DFT results

[PBEsol+D3(BJ)] trigonal InGaSb₂ (space group No. 156): lowest zone-centre optic mode frequency (negative when imaginary) = 28.53 1/cm
[PBE] PX-phase lead titanate, under biaxial strain of +1.5% in the (001) plane: effective mass of electrons = 1.09 mₑ
[PET-OMat-S (machine-learned potential)] trigonal Cd₃SSeTe (space group No. 156): elastic stiffness coefficient c44 = 12.01 GPa, Voigt-Reuss-Hill Poisson ratio ν_VRH = 0.346, longitudinal acoustic velocity (polycrystalline average) = 3.446 km/s, speed of sound (shear waves, polycrystal) = 1.671 km/s, θ_D from the mean sound velocity = 178.6 K
[LDA] trigonal V₆PN₂ (space group No. 163): D(E) averaged from about 0.4 eV below to about 0.4 eV above E_F = 0.734 states/eV per atom, energy relative to the ordered P312 structure = 10.03 meV atom⁻¹
[PBE] hexagonal Li₅Ni₉P₇ (space group No. 174): a-axis lattice constant = 9.006 Å, unit-cell edge length c = 3.635 Å
[SCAN] monoclinic Mg₁₀GeBi (space group No. 5) (remark: doubtful: the k-mesh, or the interpolation on it, may be too coarse): D(E) averaged from about 0.4 eV below to about 0.4 eV above E_F = 0.420 states/eV per atom
[HSE06@PBE] Cd2ZnS2Se (space group P3m1): computed E_g^dir = 1.919 eV
[r2SCAN] Co4GeSi3 (space group R3), +1.5% biaxial strain in the (0001) plane, other dimensions held: computed band gap E_g = 0.00 eV
[r2SCAN+rVV10] mitrofanovite Pt3Te4 (space group R-3m) (remark: doubtful: it includes the strain energy of another functional's geometry): heat of formation = -0.42 eV atom⁻¹
[PET-OMAD-S+D3(BJ) (machine-learned potential)] MgZnSe2 (space group R3m), +3% uniaxial strain along [0001]: E(ε) − E(0) = 5.058 meV atom⁻¹, uniaxial stress (tension positive) = 2.352 GPa
[SCAN] cubic CdAg₂Ge (space group No. 225): mean atomic volume = 18.3 Å³ per atom
[r2SCAN+D3(BJ)] monoclinic CuGaI₄ (space group No. 10), under an applied pressure of 3 GPa: a-axis lattice constant = 6.353 Å, b = 3.923 Å, unit-cell edge length c = 6.757 Å, density ρ = 6.319 g cm⁻³, mean nearest-neighbour distance = 2.753 Å, shortest Cu–X distance (X in the first shell) = 2.768 Å